Calculated properties

Mo (110), bare, reaction MoCl5 → MoCl4* + Cl* at a full inhibitor layer of bis(dimethylamino)dimethylsilane (bound by SiMe2(NMe2)2 → SiC6H17N2* + ½ H2; 2.0 per nm²), supercell area of 1.54 nm² | rev-vdW-DF2//r2SCAN+rVV10 (remark: not checked against measurements; other bonds change too; the inhibitors move aside, over an unknown barrier) | reaction energy (from the separated reactants to the adsorbed products) -5.94 eV
gas-phase reaction BiMe3 + H2O → BiMe2(OH) + CH4 | transition-state theory on PBE0-D3(BJ) (remark: not checked against measurements; the barrier from the reactants' complex may be much higher) | log10 of the rate per molecule in s⁻¹ under 100 Pa of the co-reactant (200 °C) -13.2 | log10 of the rate per molecule in s⁻¹ under 100 Pa of the co-reactant (300 °C) -10.4 | log10 of the rate per molecule in s⁻¹ under 100 Pa of the co-reactant (400 °C) -8.3
gallium zinc oxide (amorphous, 1 Ga per 2 Zn), Zn atom (bonded to 4 O; 3.42 Å from the defect) at interstitial H (charge -1; as H on metal; nearest metals Ga at 1.6 Å, Zn at 1.8 Å, Zn at 2.8 Å, Ga at 2.9 Å and Ga at 2.9 Å) | LAK on r2SCAN geometries (remark: such values missed their lab check; a learned potential made the glass; usually not the lowest form at this charge) | quadrupole coupling C_Q of ⁶⁷Zn -16.4 MHz
NH2/NH-terminated amorphous Si3N4 (4.3 NH2/nm², 4.3 NH/nm²), reaction NH2* + PhCOOH → C7H5O2* + NH3 (PhCOOH = benzoic acid), supercell area of 1.16 nm² | rev-vdW-DF2//r2SCAN+rVV10 (remark: not checked against measurements; its edge-sharing tetrahedra may be unusually reactive; one patch of a glass that a learned potential made; the slab has a lower form) | reaction energy (from the separated reactants to the adsorbed products) -0.93 eV | reaction energy (from the separated reactants to the separated products) -0.63 eV | desorption energy of the gaseous product 0.30 eV
dysprosium-doped HfO2 in the polar Pca2_1 phase, Dy on 6.25% of cation sites with compensating V_O on 1.56% of O sites, unstressed, disorder represented by a single Hf30Dy2O63 quasirandom cell | r2SCAN+rVV10 | mean static permittivity (at fixed strain) 21.1 | static permittivity along the long axis a (at fixed strain) 18.7 | static permittivity along b (at fixed strain) 22.4 | static permittivity along the polar axis c (at fixed strain) 22.2
gas-phase reaction TiCl3(hmds) → TiCl3 + hmds, hmds: bis(trimethylsilyl)amido | PBE0-D3(BJ) | Ti-N distance to the leaving ligand in the reactant 1.827 Å | total Wiberg-Mayer bond order to the leaving ligand 1.21 | relaxed force constant of the bond that breaks 351 N/m | Bader charge on the leaving ligand in the reactant -0.34 e | electronic dissociation energy to unrelaxed fragments 419 kJ/mol
gaseous CuCl(thf), name: chloro(tetrahydrofuran)copper | ωB97M-V//ωB97X-D3(BJ) | Cu 4s share of the extra electron's orbital in the fragmented anion 74 % | Cl 3p share of the extra electron's orbital in the fragmented anion 9 % | share of the extra electron's orbital in the fragmented anion that lies outside the free atoms' occupied shells 12 % | root-mean-square radius of the extra electron's orbital in the fragmented anion 2.2 Å
TiAl in P4/mmm, randomly placed interstitial O atoms, 2.9 per 100 lattice sites, atoms at rest, averaged over directions | LDA + Kubo-Greenwood on PBEsol geometries (remark: not checked against measurements) | residual resistivity 36.4 μΩ cm | residual resistivity per defect concentration 12 μΩ cm per % of sites